Formula & Symmetry & Method & Result \\
\hline
TlSnSe3 & P-31m, No. 162 & PBEsol+D3(BJ) & formation enthalpy -0.14 eV per atom \\
Cd2Ga2S5 & P-3m1, No. 164 & r²SCAN+D3(BJ) & lowest ω_opt(Γ) (< 0 if imaginary) 38.52 cm⁻¹ \\